Simulation summary

* AlRh2Pt3 (Cmmm, no. 65): PBEsol cell volume per atom 14.2 Å3/atom
* LaYScGaC (Pmmm): TM density of states within about 0.4 eV of the Fermi energy 0.530 states/eV per atom